Simulation summary

- MgCu2-type HfMo2: DFT (r2SCAN) bulk modulus B 205 GPa